First-principles data

RPBE predicts that the (0001) surface of InHf4N3 [P63/mmc] (remark: on the Hf side of (0001), next to Hf) has a barrier to splitting adsorbed CO in RPBE of 0.82 eV, an energy of CO's fragments side by side in RPBE of -4.39 eV and a transition-state energy for splitting CO in RPBE of -1.397 eV.
RPBE gives the Mo₄W₂Nb₃ (0001) surface [P3̄m1, no. 164] (remark: on (0001), C next to Mo, Nb and W, O to Mo and Nb) a barrier to splitting adsorbed CO in RPBE of 0.98 eV, a transition-state energy for splitting CO in RPBE of -0.90 eV and an energy of CO's fragments side by side in RPBE of -2.36 eV.
RPBE predicts that the AlHf₂C MAX phase (0001) surface (remark: on the Hf side of (0001), next to Hf) has a barrier to splitting adsorbed CO in RPBE of 1.10 eV, an energy of CO's fragments side by side in RPBE of -4.05 eV and a transition-state energy for splitting CO in RPBE of -1.354 eV.